DFT results

| crystal | system | functional | e²Qq/h (¹⁴N) [MHz] | ∫(ρ↑ − ρ↓) dV over the atom's Voronoi cell [electrons] |
|---|---|---|---|---|
| h-boron nitride | pair made of a beryllium dopant on a boron site and a beryllium dopant on a boron site, at the measured lattice, charge +1, spin 3/2, about C1 symmetry, nucleus: N with 2 B at 1.42 to 1.44 Å and 1 Be at 1.57 Å, 2.75 Å from the atom with the most spin | r²SCAN on HSE06 geometries | 3.33 | 0.302 |
| wurtzite gallium mononitride | mercury dopant on a gallium site, charge +1, spin 1, about Cs symmetry, nucleus: N with 3 Ga at 1.95 to 1.96 Å and 1 Hg at 2.29 Å, with the most spin, mean of 2 alike | r²SCAN on HSE06 geometries | 2.98 | 0.440 |